Calculations on a (101)-oriented surface of Pb₄SiGe (P4/mmm, no. 123) (film 8.3 angstroms in thickness) with GGA-PBE yield a density of electronic states g(E) within roughly 0.2 eV on either side of the Fermi level of 0.595 states/eV per atom.
Calculations on a two-dimensional crystal of Ga₂SeS (R3m, no. 160) (1 ML) with PBE+D3(BJ) (remark: doubtful) yield an IP of 6.21 eV.
Calculations on CdZn₃Se₃Te (Pmm2, no. 25) with GGA-PBE yield an a of 4.212 Å, a b of 4.214 Å and a c lattice constant of 11.96 Å.
With GGA-PBEsol, we obtain for YInScAlO₆ (R3, no. 146) a crystal density of 5.421 g/cc, a nearest-neighbor distance averaged over all atoms of 1.993 Å, an a of 5.344 Å, a c lattice constant of 13.81 Å, an average nearest-neighbor distance around Y (CN = 6) of 2.293 Å and an average nearest-neighbor distance around In (CN = 6) of 2.207 Å.